First-principles data

When Y on Ir's site at the 1/2⟨110⟩ 60° dislocation in Ir (Fm-3m) (Burgers vector 1/2⟨110⟩, line along ⟨110⟩, glide plane (111), one defect per 8.1 Å of line) is calculated with GGA-PBEsol, the distance from Y to its nearest atom (at the core) is 2.74 Å, the Löwdin charge of Y (at the core) is -0.25 e, the distance of its best site from the core's centre is 4.2 Å and the excess Voronoi volume of its best site in the clean core is 8.2 %.

When substitutional Y (Mo site) at the 1/2⟨111⟩ dislocation of edge character in Mo (Im-3m) (Burgers vector 1/2⟨111⟩, line along ⟨112⟩, glide plane (110), one defect per 7.7 Å of line) is calculated with GGA-PBEsol, the distance from Y to its nearest atom (at the core) is 2.81 Å, the Löwdin charge of Y (at the core) is -0.28 e, the distance of its best site from the core's centre is 1.7 Å and the excess Voronoi volume of its best site in the clean core is 15.5 %.

When yttrium on a zirconium site at an I2-type (0001) stacking fault in Zr (P6$_3$/mmc) is calculated with r²SCAN, the distance from Y to its nearest atom (on the site nearest the fault plane) is 3.247 Å, the distance from Y to its nearest atom (far from the fault) is 3.246 Å and the relaxation volume (far from the fault) is 6.5 Å³.

When Y on Al's site at the 1/2⟨110⟩ 60° dislocation in Al (Fm-3m) (Burgers vector 1/2⟨110⟩, line along ⟨110⟩, glide plane (111), one defect per 8.5 Å of line) is calculated with GGA-PBEsol, the distance from Y to its nearest atom (in the bulk) is 2.91 Å and the Löwdin charge of Y (in the bulk) is -0.08 e.

When Y interstitial in hydrogenated amorphous silicon nitride (a-SiN:H, 20 at.% H) (charge +1, mean over cells' lowest sites) is calculated with r²SCAN (remark: this method missed its lab check; the glass is a bond-switching model), the distance from Y to its nearest atom is 2.27 Å.

When an extra Y atom in amorphous Si3N4 (charge +1, mean over cells' lowest sites) is calculated with r²SCAN (remark: this method missed its lab check; a learned potential made the glass; the guest binds to a flaw of the glass in some cells), the distance from Y to its nearest atom is 2.27 Å.

We ran r²SCAN on interstitial Y in amorphous Si$_4$O$_5$N$_2$ (charge +1, mean over cells' lowest sites) (remark: this method missed its lab check; a learned potential made the glass) and found that its distance from Y to its nearest atom is 2.04 Å.

When yttrium interstitial in methylated silica glass (SiCOH) with two methyls per three silicon atoms (charge +2, mean over cells' lowest sites) is calculated with r²SCAN (remark: this method missed its lab check; the glass is a bond-switching model), the distance from Y to its nearest atom is 2.36 Å.